crystal; space group; case; functional; remark; result
BaLa5Sb6; C2/m; (010) surface, 13.9 Å film; r2SCAN; -; surface energy 0.94 J/m²
NbRh (1 0 1) surface; P4/mmm, No. 123; slab thickness = 11.4 Å; TM; doubtful: it includes the strain energy of another functional's geometry; surface energy 2.66 J/m²
alpha-gallia; -; Ir_{Ga}, 1 of 16 replaced; GW (G0W0@r²SCAN); -; calculated gap between filled and empty levels 2.863 eV
TaNi6Zn; P4/mmm, No. 123; Sn_{Ta}, 1 of 4 replaced; r²SCAN+rVV10; doubtful: it includes the strain energy of another functional's geometry; substitution energy 1.18 eV
La2AsBi; R-3m, No. 166; -; PET-OMat-S (machine-learned potential); -; "shear modulus (Hill average) 28.52 GPa; Young's modulus (Hill average) 72.64 GPa; elastic constant C11 87.72 GPa; elastic constant C12 30.57 GPa; elastic constant C13 41.59 GPa; elastic constant C33 77.99 GPa"
Y2Rh2Zn (1 0 0) surface; C2/c, No. 15; slab thickness = 4.8 Å; HSE06; doubtful: it includes the strain energy of another functional's geometry; surface energy 1.26 J/m²
Ca4Zn3Cu3Al2; Pm, No. 6; -; HSEsol; -; calculated band gap 0.00 eV
YScZnIn; P42/mmc, No. 131; -; HISS; -; bulk modulus 70 GPa
ZrIn7S8; Cm, No. 8; large pair separation; r2SCAN; -; "calculated widest gap near the Fermi level 0.649 eV; calculated gap between filled and empty levels 0.000 eV"
BaCaAu2As2 (11-20) surface; P-3m1, No. 164; slab thickness = 11.1 Å; optB88-vdW; doubtful: it includes the strain energy of another functional's geometry; surface energy 0.86 J/m²
Fr2VOF5 (1 0 0) surface; I4mm, No. 107; slab thickness = 9.5 Å; HISS+SOC; -; calculated band gap 5.40 eV
CoAg; P-3m1, No. 164; -; PBEsol; -; "density of states within about 0.4 eV of the Fermi level 0.829 states/eV per atom; spin polarisation near the Fermi level -58.12 %; largest spin moment on one atom 1.704 μB"
Mn2AgAl3; P4/mmm, No. 123; neutral Al_{Mn}, supercell of 24 atoms; r2SCAN; -; "mean outward shift of the defect site's first shell of neighbours 0.040 Å; largest shift of a host atom 0.074 Å"
BeCuSeTe; Cc, No. 9; -; rSCAN; -; volume 21.1 Å³ per atom
SnPb4Se5S; C2/m, No. 12; -; PET-MAD-S 1.6 (machine-learned potential); -; "shear modulus (Hill average) 18.45 GPa; Young's modulus (Hill average) 46.86 GPa; highest zone-centre vibration of the computed cell 192.4 cm⁻¹; Poisson's ratio (Hill average) 0.270; longitudinal speed of sound in a polycrystal 2.864 km/s; transverse speed of sound in a polycrystal 1.608 km/s"
YScGe2; Pmc21; -; PBEsol; -; lowest optical phonon at the zone centre (negative if imaginary) 91.39 cm⁻¹
MgCd3SeTe3 (11-20) surface; P3m1, No. 156; slab thickness = 6.8 Å; HSE06; -; calculated smallest direct gap 2.665 eV
Hf4Ta2Al3C3; C2/c, No. 15; neutral Al_{Ta}, supercell of 24 atoms; r2SCAN; -; density of states within about 0.4 eV of the Fermi level 0.328 states/eV per atom
IrCo (10-11) surface; R-3m, No. 166; slab thickness = 6.8 Å; r2SCAN; doubtful: this method may have relaxed the cell to another structure than the given one; surface energy 2.43 J/m²
Na2ThF6 (11-20) surface; P-31m, No. 162; slab thickness = 5.6 Å; r²SCAN+D3(BJ)-ATM+SOC; -; surface energy 0.43 J/m²
Au4Cu2Zn3 (0 1 0) surface; C2/m, No. 12; slab thickness = 7.6 Å; HSE06; -; calculated band gap 0.00 eV
MgP2; P43212, No. 96; Sb_{P} (site 1 of 2), 1 of 32 replaced; AM05; -; "calculated widest gap near the Fermi level 1.222 eV; calculated gap between filled and empty levels 1.222 eV"
ZnO; R3m; (11-20) surface, 6.4 Å film; LDA; doubtful: it includes the strain energy of another functional's geometry; surface energy 1.44 J/m²
Co3Zn (11-20) surface; R-3m, No. 166; slab thickness = 3.8 Å; HISS; -; work function 3.99 eV